First-principles data

Crystal & System & Functional & Remark & Bader charge of O (ground state) [e] & Gain of electrons on the atom with a core hole (in the bands within about 1 eV of the Fermi level) \\
\hline
TiN(001)/a-HfO2/TiN(001) stack & O atom (bonded to 3 Hf at 2.06 to 2.07 Å; 4.1 Å into the amorphous HfO2 from the electrode's outer plane) in a stack & DFT (r2SCAN) & one small model of the interface; the stack has a lower, rebuilt form & -1.34 & 0.00 \\